Calculated properties

With r2SCAN+rVV10, we obtain for the Mo monomer on W(110) with a quarter of the first-layer atoms replaced by Pd (remark: not checked against measurements; the added element's arrangement is assumed) a surface migration energy by the hopping mechanism, easiest direction of 1.295 eV and an activation barrier for atomic exchange between the adatom and the surface layer of 1.050 eV.